Simulation summary

the gas-phase dissociation InMeCl⁺ → InCl + CH3⁺; ωB97M-V//ωB97X-D3(BJ) (remark: not checked against measurements); fragmentation energy at 0 K 3.42 eV